First-principles data

- amorphous LaAlO3, reaction Al-O + H2O → Al-OH + H-O of one molecule with one Al-O bond, at one 1.71 Å bond picked for a low transition state, with the attacked Al bonded to 4 O, and the leaving O to 1 Al and 2 La at angles of 128° and 130° to the bond, at the transition state: r²SCAN+rVV10 (remark: a learned potential made the glass; other bonds change too; the attacked bond doesn't fully break) distance from the attacked Al to the leaving O 1.84 Å, distance from the attacked Al to the molecule's O 2.29 Å, distance from the molecule's O to the transferred H 1.59 Å, distance from the leaving O to the transferred H 1.00 Å